r²SCAN predicts that LiAg3Mg4Zn4Al4O16 (#1) has a formation energy per atom of -2.28 eV atom⁻¹.
r²SCAN+D4 predicts that Ra5Hg3Sb (#65) has a formation energy per atom of -0.60 eV atom⁻¹.